Simulation summary

compound	space group	method	result	measured
Na2O2	P6/m, No. 175	r2SCAN+rVV10	mass density 2.23 g/cm^3; energy relative to competing phases 94 meV/atom; cohesion energy 3.13 eV/atom	Na2O2 (P-62m): density = 2.61 g/cm³
Zr3Ge2	P4/mbm, No. 127	DFT (r2SCAN)	mass density 7.13 g/cm^3; energy relative to competing phases -4 meV/atom; cohesion energy 5.85 eV/atom; electronic density of states at the Fermi level N(E_F) 0.76 per eV per atom	-
RbSbO3	I4_1md, No. 109	DFT (r2SCAN)	mass density 5.66 g/cm^3; cohesion energy 4.06 eV/atom	-
K2P2S6	Immm, No. 71	DFT (r2SCAN)	mass density 2.08 g/cm^3; energy relative to competing phases -41 meV/atom; cohesion energy 3.41 eV/atom	-
CuSiAsS	R3m, No. 160	DFT (r2SCAN)	mass density 4.34 g/cm^3; cohesion energy 3.95 eV/atom	-
CsCaAs	P4/nmm, No. 129	r2SCAN+rVV10	mass density 3.78 g/cm^3; energy relative to competing phases -107 meV/atom; cohesion energy 3.10 eV/atom	-
Ti4Mo3Zn	P4/mmm, No. 123	DFT (r2SCAN)	mass density 7.20 g/cm^3; cohesion energy 4.74 eV/atom; electronic density of states at the Fermi level N(E_F) 1.326 per eV per atom	-
Li2Hg2In	P4/mbm, No. 127	DFT (r2SCAN)	mass density 8.80 g/cm^3; cohesion energy 1.61 eV/atom; electronic density of states at the Fermi level N(E_F) 0.317 per eV per atom	-
RbAg3Se2	C2/m, No. 12	r2SCAN+rVV10	mass density 6.44 g/cm^3; energy relative to competing phases -12 meV/atom; cohesion energy 3.13 eV/atom	-
TaIrGe	I4mm, No. 107	DFT (PBE)	mass density 15.81 g/cm^3; energy relative to competing phases 141 meV/atom; cohesion energy 6.70 eV/atom; electronic density of states at the Fermi level N(E_F) 0.16 per eV per atom	-
CsY(SeO3)2	Pa-3, No. 205	DFT (r2SCAN)	mass density 4.55 g/cm^3; energy relative to competing phases -30 meV/atom; cohesion energy 4.62 eV/atom	-
Ni2Zn2Al	I4/mmm, No. 139	DFT (r2SCAN)	mass density 7.58 g/cm^3; cohesion energy 3.55 eV/atom; electronic density of states at the Fermi level N(E_F) 0.32 per eV per atom	-